Computed values

NaO5PV in #62 by r²SCAN+U -> hydrostatic pressure coefficient of the energy gap -34.3 meV/GPa, calculated volume deformation potential of the band gap a_V 3.17 eV, calculated a_V (lowest direct gap) 3.01 eV, log-log slope of magnetic moment versus volume 0.23, B 92.4 GPa
LiNbRb2S4 in #2 by r²SCAN+rVV10 -> hydrostatic pressure coefficient of the energy gap -65.3 meV/GPa, calculated volume deformation potential of the band gap a_V 1.35 eV, calculated a_V (lowest direct gap) 1.29 eV, B 20.6 GPa
La6Al2SiS14 in P3 by r²SCAN -> hydrostatic pressure coefficient of the energy gap -30.0 meV/GPa, calculated volume deformation potential of the band gap a_V 1.85 eV, calculated a_V (lowest direct gap) 0.78 eV, B 61.8 GPa
Bi2AsS2 in C2/m by r²SCAN+rVV10 -> hydrostatic pressure coefficient of the energy gap -54.4 meV/GPa, calculated volume deformation potential of the band gap a_V 2.02 eV, calculated a_V (lowest direct gap) 1.75 eV, B 37.2 GPa